LaBi3 (space group Pm-3m) | PET-OMAD-S (machine-learned potential) | compression modulus: 51 GPa